Calculated properties

formula & space group & experimental value & functional & result \\
\hline
Tl₃ZnMn₂F₉ & No. 164 & - & r2SCAN+U shifted to the HSE06 gap & long-wavelength refractive index 1.78; high-frequency relative permittivity 3.18; real refractive index (589 nm) 1.81; static electronic birefringence 0.000; optical birefringence at 589 nm 0.000; Abbe number 36 \\
CuSbF₅ & No. 15 & - & r2SCAN+rVV10 shifted to the HSE06 gap & long-wavelength refractive index 1.62; high-frequency relative permittivity 2.62; real refractive index (589 nm) 1.64; static electronic birefringence 0.135; optical birefringence at 589 nm 0.152; Abbe number 41 \\
Rb₂CdUSe₄ & No. 10 & - & r2SCAN+rVV10 shifted to the HSE06 gap & long-wavelength refractive index 2.24; high-frequency relative permittivity 5.00; real refractive index (589 nm) 2.35; static electronic birefringence 0.173; optical birefringence at 589 nm 0.248; direct optical absorption onset E_onset at 1 μm⁻¹ 2.91 eV \\
LaTe₂ & No. 71 & - & r2SCAN+rVV10 shifted to the HSE06 gap & long-wavelength refractive index 3.11; high-frequency relative permittivity 9.66; real refractive index (589 nm) 3.27; static electronic birefringence 0.507; optical birefringence at 589 nm 0.467; direct optical absorption onset E_onset at 1 μm⁻¹ 0.99 eV \\
γ-WO₃ & - & refractive index = 2.5 (single crystal, 298 K, mean of principal indices, modified Chaulnes method), electronic permittivity = 5 (300 K), size of the birefringence = 0.42 (single crystal, 298 K, maximum birefringence, modified Chaulnes method) & r2SCAN shifted to the HSE06 gap & long-wavelength refractive index 2.28; high-frequency relative permittivity 5.19; real refractive index (589 nm) 2.39; static electronic birefringence 0.117; optical birefringence at 589 nm 0.165; Abbe number 15 \\
C12H20S6 & I41/a & - & r2SCAN+rVV10 shifted to the HSE06 gap & long-wavelength refractive index 1.82; high-frequency relative permittivity 3.31; real refractive index (589 nm) 1.85; static electronic birefringence 0.005; optical birefringence at 589 nm 0.003; Abbe number 35 \\
BaTi3(BO3)4 & C2 & - & r2SCAN+U shifted to the HSE06 gap & long-wavelength refractive index 2.01; high-frequency relative permittivity 4.04; real refractive index (589 nm) 1.81; static electronic birefringence 0.110; optical birefringence at 589 nm 0.335; direct optical absorption onset E_onset at 1 μm⁻¹ 1.54 eV \\
K₅ReO₆ & No. 12 & - & r2SCAN shifted to the HSE06 gap & long-wavelength refractive index 1.91; high-frequency relative permittivity 3.65; real refractive index (589 nm) 1.99; static electronic birefringence 0.017; optical birefringence at 589 nm 0.021; Abbe number 16 \\
Sr3Cr2O8 & C2 & - & r2SCAN+U shifted to the HSE06 gap & long-wavelength refractive index 2.03; high-frequency relative permittivity 4.12; real refractive index (589 nm) 2.23; static electronic birefringence 0.068; optical birefringence at 589 nm 0.136; direct optical absorption onset E_onset at 1 μm⁻¹ 2.34 eV \\
CaTiF6 & Fm-3m & - & r2SCAN shifted to the HSE06 gap & long-wavelength refractive index 1.43; high-frequency relative permittivity 2.06; real refractive index (589 nm) 1.45; Abbe number 51; direct optical absorption onset E_onset at 1 μm⁻¹ 7.19 eV; calculated absorption onset energy minus bandgap 0.12 eV \\
Li₇NpSe₆ & No. 146 & - & r2SCAN shifted to the HSE06 gap & long-wavelength refractive index 2.51; high-frequency relative permittivity 6.31; real refractive index (589 nm) 2.59; static electronic birefringence 0.123; optical birefringence at 589 nm 0.556; direct optical absorption onset E_onset at 1 μm⁻¹ 1.40 eV \\
YSb₃O₉ & No. 63 & - & r2SCAN shifted to the HSE06 gap & long-wavelength refractive index 1.91; high-frequency relative permittivity 3.65; real refractive index (589 nm) 1.94; static electronic birefringence 0.079; optical birefringence at 589 nm 0.080; Abbe number 37 \\